{"formula": "BaSe3Si", "sg": "#62", "case": "(011) surface plane", "xc": "DFT-r2SCAN", "remark": "may be polar", "surface energy [J m-2]": 0.52}
{"formula": "AlCl4In", "sg": "#88", "case": "(114) surface plane", "xc": "DFT-r2SCAN", "remark": "perhaps lowered by a distortion", "surface energy [J m-2]": 0.09}
{"formula": "Fe8Ga", "sg": "#12", "case": "(311) surface plane", "xc": "DFT-r2SCAN", "surface energy [J m-2]": 2.33}
{"formula": "CTi2", "sg": "#164", "case": "(01-11) surface plane", "xc": "DFT-r2SCAN", "surface energy [J m-2]": 2.15}
{"formula": "Hf2Ni2InSb", "sg": "I-42d", "case": "(001) surface, no spin", "xc": "DFT-r2SCAN", "surface energy [J m-2]": 2.02}
{"formula": "ThOs2P2", "sg": "P3221", "case": "(10-11) surface", "xc": "DFT-r2SCAN", "surface energy [J m-2]": 1.50}
{"formula": "Cl4Tl2Zn", "sg": "#62", "case": "(010) surface plane", "xc": "r2SCAN+rVV10", "surface energy [J m-2]": 0.21}
{"formula": "AcBiO2Te", "sg": "#107", "case": "(110) surface plane", "xc": "r2SCAN+rVV10", "surface energy [J m-2]": 0.95}
{"formula": "Hf3N8Y5", "sg": "#166", "case": "(01-12) surface plane", "xc": "DFT-r2SCAN", "surface energy [J m-2]": 1.35}
{"formula": "Nb3WOs", "sg": "R-3m", "case": "(11-26) surface", "xc": "DFT-r2SCAN", "surface energy [J m-2]": 3.23}
{"formula": "BaBi12Ir4", "sg": "#204", "case": "(110) surface plane", "xc": "DFT-r2SCAN", "surface energy [J m-2]": 0.68}
{"formula": "chalcopyrite InAlAs2", "sg": "I-42d", "case": "(101) surface", "xc": "DFT-r2SCAN", "surface energy [J m-2]": 0.91}